Simulation summary

CSi₄ (I4₁/amd); BEEF-vdW (remark: doubtful: it includes the strain energy of another functional's geometry); enthalpy of formation: 0.25 eV per atom
ordered ScSBr₀.₅I₀.₅ (Pmm2); rVV10; enthalpy of formation: -1.98 eV per atom
ordered Zr₀.₂₅Ti₀.₇₅Se₂ (P2/m); MS1 (remark: doubtful: it includes the strain energy of another functional's geometry); enthalpy of formation: -1.22 eV per atom
CoPt2Ni (P4/mmm); r²SCAN; enthalpy of formation: -0.15 eV per atom
Mg₈Pt₆Sc (R3̄); PBEsol; enthalpy of formation: -0.72 eV per atom
AuBa₈Cu₅Zn₂ (Fmm2); r²SCAN (remark: doubtful: it relaxed to a cell whose proportions differ from the given one's by over 8%); enthalpy of formation: -0.13 eV per atom
BrCoFeP (Pmm2), 2D slab, 1-layer-thick film; PET-OMat-S (machine-learned potential) (remark: doubtful: it includes the strain energy of another functional's geometry); enthalpy of formation: -0.09 eV per atom
AgBiSn (I4mm); r²SCAN; enthalpy of formation: 0.18 eV per atom
FNiO₂ (C222₁); r²SCAN (remark: doubtful: a missing or small moment may come from starting with too little spin, or none); enthalpy of formation: -0.85 eV per atom
Sc6Mn3Al2GaC3 (C2/m); r²SCAN; enthalpy of formation: -0.47 eV per atom
BiSb₂Te₄ (R3̄m), 2D slab, 1-layer-thick film; PET-OMat-S (machine-learned potential) (remark: doubtful: it includes the strain energy of another functional's geometry); enthalpy of formation: -0.09 eV per atom
OSSi (I2₁2₁2₁); PBEsol; enthalpy of formation: -1.68 eV per atom